{"formula": "NbIrCo2", "sg": "Amm2", "case": "-1% uniaxial strain along [010]", "xc": "PBEsol", "density of states within about 0.2 eV of the Fermi level [states/eV per atom]": 0.808, "energy relative to the unstrained cell [meV/atom]": 1.730, "uniaxial stress, positive in tension [GPa]": -4.171}
{"formula": "Nb3MoRu2", "sg": "#123", "case": "[001] axis strained uniaxially by +1.5%", "xc": "revTPSS", "remark": "doubtful: the k-mesh, or the interpolation on it, may be too coarse", "density of states within about 0.2 eV of the Fermi level [states/eV per atom]": 0.786}
{"formula": "Hf7In", "sg": "#65", "case": "at p = 3 GPa", "xc": "PBEsol", "density of states within about 0.2 eV of the Fermi level [states/eV per atom]": 1.071}
{"formula": "Pt2Cu3Au3", "sg": "#10", "xc": "r2SCAN", "density of states within about 0.2 eV of the Fermi level [states/eV per atom]": 0.378}
{"formula": "TaGe", "sg": "#225", "xc": "TPSS", "density of states within about 0.2 eV of the Fermi level [states/eV per atom]": 0.625, "mean Fermi velocity [10⁵ m/s]": 5.875}
{"formula": "Rb3N", "sg": "#221", "xc": "LDA", "density of states within about 0.2 eV of the Fermi level [states/eV per atom]": 1.342, "mean Fermi velocity [10⁵ m/s]": 1.891, "shear modulus (Hill average) [GPa]": 2.64, "Young's modulus (Hill average) [GPa]": 7.33, "elastic constant C11 [GPa]": 13.55, "elastic constant C12 [GPa]": 9.60}
{"formula": "HfPd7", "sg": "#225", "xc": "PBEsol", "density of states within about 0.2 eV of the Fermi level [states/eV per atom]": 0.902}
{"formula": "La3RuSn", "sg": "#221", "case": "at p = 1 GPa", "xc": "SCAN", "density of states within about 0.2 eV of the Fermi level [states/eV per atom]": 0.509}
{"formula": "CaCo2Ga2", "sg": "I4/mmm", "case": "on the lattice of CaCo2Si2", "xc": "MS0", "density of states within about 0.2 eV of the Fermi level [states/eV per atom]": 0.586}
{"formula": "1T-tantalum disulfide", "xc": "HSE06+D3(BJ)", "density of states within about 0.2 eV of the Fermi level [states/eV per atom]": 0.389, "mean Fermi velocity [10⁵ m/s]": 6.737}
{"formula": "Ti6ZnSn", "sg": "#123", "xc": "PBEsol", "density of states within about 0.2 eV of the Fermi level [states/eV per atom]": 1.026}
{"formula": "Mo5Al2C2N", "sg": "#166", "case": "at p = 10 GPa", "xc": "r2SCAN", "density of states within about 0.2 eV of the Fermi level [states/eV per atom]": 0.868}
{"formula": "Nb4Al", "sg": "#69", "xc": "optB88-vdW", "density of states within about 0.2 eV of the Fermi level [states/eV per atom]": 0.978}
{"formula": "V2W2Mo3", "sg": "#12", "case": "under biaxial strain of -2.25% in the (001) plane", "xc": "MS-B86bl", "remark": "doubtful: the average over energy may be far from the value at the Fermi level itself, and can even change the other way", "density of states within about 0.2 eV of the Fermi level [states/eV per atom]": 0.503}
{"formula": "RuCuAl2", "sg": "#123", "xc": "WC", "density of states within about 0.2 eV of the Fermi level [states/eV per atom]": 0.303, "mean Fermi velocity [10⁵ m/s]": 6.534, "shear modulus (Hill average) [GPa]": 90.88, "Young's modulus (Hill average) [GPa]": 231.1, "elastic constant C11 [GPa]": 260.5, "elastic constant C12 [GPa]": 126.7}
{"formula": "Pt6ZnSb", "sg": "#123", "xc": "HSE06", "density of states within about 0.2 eV of the Fermi level [states/eV per atom]": 0.351}
{"formula": "ReNi7", "sg": "#187", "xc": "vdW-DF", "density of states within about 0.2 eV of the Fermi level [states/eV per atom]": 1.451}
{"formula": "Ag2Cd2InGa", "sg": "#6", "case": "under biaxial strain of +1.2% in the (001) plane", "xc": "PBEsol", "density of states within about 0.2 eV of the Fermi level [states/eV per atom]": 0.312, "energy relative to the unstrained cell [meV/atom]": 1.489, "mean in-plane stress, positive in tension [GPa]": 1.040}
{"formula": "Li3AuZn", "sg": "#15", "case": "lattice parameters set to Pd3AuZn values", "xc": "HSE06", "density of states within about 0.2 eV of the Fermi level [states/eV per atom]": 0.294}
{"formula": "NbMo2Pt2Al4", "sg": "#21", "case": "at p = 4 GPa", "xc": "r2SCAN", "density of states within about 0.2 eV of the Fermi level [states/eV per atom]": 0.720}
{"formula": "LuN2", "sg": "#225", "xc": "PBEsol", "density of states within about 0.2 eV of the Fermi level [states/eV per atom]": 1.267, "mean Fermi velocity [10⁵ m/s]": 3.467}
{"formula": "Tl2NaSmCl6", "sg": "#225", "xc": "PBEsol", "density of states within about 0.2 eV of the Fermi level [states/eV per atom]": 1.109, "spin polarisation near the Fermi level [%]": 100, "largest spin moment on one atom [μB]": 5.037}
{"formula": "Ti2SiPTe2", "sg": "P-4m2", "xc": "LAK", "density of states within about 0.2 eV of the Fermi level [states/eV per atom]": 0.296}
{"formula": "Nb3B4", "sg": "#71", "xc": "vdW-DF", "density of states within about 0.2 eV of the Fermi level [states/eV per atom]": 0.300}